Compound	Space group	Case	Method	Remark	Result
Mg3HgO4	Cmmm	point defect V_Mg, 4f site at (0.25, 0.25, 0.5)	r²SCAN with HSE06 band edges	further charges may be stable	number of unpaired spins in charge state -1 1; number of unpaired spins in charge state -2 0.00
Ca2BiF	P2_1/c	point defect Bi_F	r²SCAN+rVV10 with HSE06 band edges	-	number of unpaired spins in charge state +2 0.00; number of unpaired spins in charge state +1 1; number of unpaired spins in charge state 0 0.00; number of unpaired spins in charge state -1 1
C2A	Fmmm	point defect N_O, Wyck. 16n, x/a = 0.22, y/b = 0, z/c = 0.11	r²SCAN with HSE06 band edges	-	number of unpaired spins in charge state +1 2; number of unpaired spins in charge state 0 1; number of unpaired spins in charge state -1 0.00
calcium difluoride	Pnma	point defect Na_Ca	r²SCAN with HSE06 band edges	further charges may be stable	number of unpaired spins in charge state 0 1; number of unpaired spins in charge state -1 0.00
calcium metaphosphate	Cc	point defect S_O, Wyck. 4a, frac. coords. 0.32 0.4 0.37	r²SCAN with HSE06 band edges	further charges may be stable	number of unpaired spins in charge state +2 0.00; number of unpaired spins in charge state +1 1; number of unpaired spins in charge state 0 0.00
α-trisilicon tetranitride	-	point defect V_Si, 6c lattice site at (0.08, 0.51, 0) in reduced coordinates	r²SCAN with HSE06 band edges	further charges may be stable	number of unpaired spins in charge state -4 0.00
Y2O2(O2)	C2/m	point defect N_O, Wyckoff position 4i (0.41, 0, 0.56)	r²SCAN with HSE06 band edges	-	number of unpaired spins in charge state +1 2; number of unpaired spins in charge state 0 1; number of unpaired spins in charge state -1 0.00
CaInF5	C2/c	point defect V_F, 8f site, fractional coordinates 0.24, 0.03, 0.63	r²SCAN with HSE06 band edges	further charges may be stable	number of unpaired spins in charge state +1 0.00; number of unpaired spins in charge state 0 1; number of unpaired spins in charge state -1 0.00
Pr2MoB2O9	P-1	point defect F_O, Wyckoff position 2i (0.36, 0.06, 0.38)	r²SCAN with HSE06 band edges	-	number of unpaired spins in charge state +1 0.00; number of unpaired spins in charge state 0 1
CsPrS2	R-3m	point defect V_S	r²SCAN+rVV10 with HSE06 band edges	further charges may be stable	number of unpaired spins in charge state +2 0.00; number of unpaired spins in charge state +1 1
zinc-blende AlAs	F-43m	Al on As's site	r²SCAN with HSE06 band edges	-	number of unpaired spins in charge state +2 0.00; number of unpaired spins in charge state +1 1; number of unpaired spins in charge state 0 0.00; number of unpaired spins in charge state -1 1; number of unpaired spins in charge state -2 0.00
YSc3O6	P21/m	Zr on Y's site	r²SCAN with HSE06 band edges	further charges may be stable	number of unpaired spins in charge state +1 0.00; number of unpaired spins in charge state 0 1